- AgIn0.35Ga0.65Te2 [I-42d], random alloy: r2SCAN+rVV10 mean nearest neighbour distances (In–Te) 2.79 Å, mean nearest neighbour distances (Ga–Te) 2.64 Å
- YIn3S6 [P2_1/m, No. 11], H interstitial (H_i): r2SCAN with HSE06 band edges transition level above valence band (+1/0) 1.97 eV, transition level below conduction band (+1/0) 0.01 eV
- Y14ScIn(100) slab [P4/mmm, No. 123], terminated by 4 Y over Y3Sc and, on the other side, terminated by Y3In over 4 Y: r2SCAN mean surface energy 1.07 J/m², mean tensile surface stress averaged over directions 0.7 N/m
- PtPS4(01-1) slab [P-1, No. 2], terminated by S over S and 2 S: r2SCAN+rVV10 tensile surface stress averaged over directions 0.1 N/m
- MgS [R3m, No. 160], Al on the Mg site (Al_Mg), Wyckoff 3a (0, 0, 0.22), at the chemical potential limit that most favors the defect: r2SCAN with HSE06 band edges (remark: further charges may be stable) formation energy with Fermi level in mid gap -0.50 eV
- brownmillerite Sr2In2O5 [Ima2], interstitial Sr: r2SCAN with HSE06 band edges (remark: further charges may be stable) unpaired electrons (charge +2) 0.00, unpaired electrons (charge +1) 1
- Ba4Sn3O10(100) slab [I4/mmm, No. 139], terminated by Ba4Sn3O10 over Ba4Sn3O10, from the bulk band edges: r2SCAN electron affinity 2.68 eV
- TiSn7O16 [Immm, No. 71], Ti vacancy (V_Ti), under the most favorable growth conditions for the defect: r2SCAN with HSE06 band edges formation energy with Fermi level in mid gap 8.59 eV
- zinc blende GaAs, Si-N pair (Si_As–N_As): r2SCAN binding energy (positive if they attract) (N_As(0) + Si_As(-1) → N_As–Si_As(-1)) 0.02 eV
- CuInSnSe4(001) slab [I-4, No. 82], terminated by 2 Se over CuIn, from the bulk band edges: r2SCAN+rVV10 electron affinity 4.92 eV
- K2LiAlH6 [R-3m, No. 166], Si on the Al site (Si_Al), 3b (0, 0, 0.5), μ_i set by the competing phases the host would decompose into: r2SCAN with HSE06 band edges formation energy with Fermi level at valence band top (charge +1) -0.74 eV, formation energy with Fermi level at valence band top (charge 0) 2.85 eV
- hexagonal Ta2N [P-31m, No. 162], dilute Hf on the Ta site (Hf_Ta): r2SCAN heat of solution at saturation 0.06 eV, change of volume 2.3 Å³ per solute atom
- wurtzite GaN [P6_3mc, No. 186], Ca on the Ga site (Ca_Ga): HSE06 (remark: shallow levels aren't counted) highest stable charge 1 e, lowest stable charge -1 e
- Ag5Pb2O6(10-10) slab [P-31m, No. 162], terminated by Ag3O2 over Pb and, on the other side, terminated by Pb over 2 O: r2SCAN mean surface energy 0.53 J/m², mean tensile surface stress averaged over directions 0.7 N/m
- cubic antiperovskite Mg3SbN(210) slab, terminated by half a layer of MgSb over Mg2N: r2SCAN tensile surface stress averaged over directions 0.5 N/m
- Cs2HfF6(0001) slab [P-3m1, No. 164], terminated by Cs over 3 F: r2SCAN tensile surface stress averaged over directions 0.0 N/m